Simulation summary

crystal, space group, method, volume [Å³/atom]
CaSc7V7O28(SO4), Fmm2, HSE06, 12
Bi2CoO4, P-42_1c, r2SCAN+U, 16
ZnAl4As2Se4, C222, r2SCAN+rVV10, 23
Hf3Hg4C2, P-3m1, r²SCAN, 18